Computed values

Within DFT-r2SCAN, monoclinic BiInHg2Sr (C2/m, No. 12) is found to have a mean interatomic distance between bismuth and its 7 nearest neighbouring atoms of 3.236 Å.